First-principles data

Crystal	Space group	System	Theory	Specific surface energy [J/m²]
LiFe2Ru6Al3	Immm	(150) slab	DFT (r2SCAN)	2.51
Mo6IrGe	Pm-3	(211) slab	DFT (r2SCAN)	2.83
Tl2Ni2O7	Fd-3m	(211) surface, no spin	r²SCAN+U	1.27
CTe2	Cmce	(021) surface	r²SCAN+rVV10	0.19
ordered ZnZr0.75Ti0.25N2	P3m1	(02-21) slab	DFT (r2SCAN)	1.40
RbAuO2	Pmmm	(010) slab	DFT (r2SCAN)	0.37
Sc2RuAl	Fm-3m	(111) surface	DFT (r2SCAN)	1.57
La2NiP2	P63/mmc	(10-13) surface, no spin	DFT (r2SCAN)	1.07
TaMo	Pm-3m	(211) slab	DFT (r2SCAN)	3.22
Li3Zr3Se4S2	Fddd	(001) slab	DFT (r2SCAN)	0.37
Ca2(O2)F2	C2/m	(201) slab	r²SCAN+rVV10	0.77
Ni4SiP7	R3	(11-20) slab, ISPIN = 1	DFT (r2SCAN)	1.30